Simulation summary

According to r²SCAN+rVV10, a surface Zr atom (bonded to 6 O and H, and to C of the adsorbate; 1.3 Å below the adsorbate-free surface's top heavy atom) beside intact adsorbed InMe3 on hydroxylated monoclinic ZrO2(-111) surface (4.5 bridging OH/nm²) (adsorbed at an areal density of 0.75/nm²) (remark: a bond of the surface opens) has a shortest Zr–O bond length of 2.03 Å, a largest bond length d(Zr–O) of 2.22 Å, a d(Zr–H) of 2.35 Å and a Zr–C bond length to the adsorbate of 2.79 Å.